Calculated properties

Calculations on Fr2KGdCl6 (Fm-3m) with r²SCAN+rVV10 yield a mean Bader basin volume (Fr) of 46.7 Å³, a mean Bader basin volume (K) of 18.9 Å³, a mean Bader basin volume (Gd) of 15.7 Å³ and a mean Bader basin volume (Cl) of 36.3 Å³.

With r²SCAN, we obtain for YMn2Si2 (I4/mmm) a bulk modulus of 128 GPa.

With r²SCAN, we obtain for Gd4NCl5 (C2/m) a mean Bader basin volume (Gd) of 18.2 Å³, a mean Bader basin volume (N) of 15.3 Å³ and a mean Bader basin volume (Cl) of 29.0 Å³.

With r²SCAN+rVV10, we obtain for La3Sb2S (Immm) an absorption of a small sphere in water (400 to 700 nm) of 11 μm²/μm³ and an absorption of a small sphere in water (700 to 1350 nm) of 8.5 μm²/μm³.